DFT results

| Crystal | System | Theory | Effective coordination number (ECN) of N | Average bond length l_av of N [Å] |
|---|---|---|---|---|
| zinc blende AlN co-doped with 8.33% Li and 8.33% Ta on the cation sites | fully relaxed, single Al40Li4Ta4N48 SQS | r²SCAN+rVV10 | 3.9 | 1.904 |
| AlN with dual cation substitution by Be (16.7%) and Sn (16.7%) in the layered-hexagonal (h-BN-type) phase, layers held planar | fully relaxed, single Al32Be8Sn8N48 SQS | r²SCAN+rVV10 | 3.8 | 1.917 |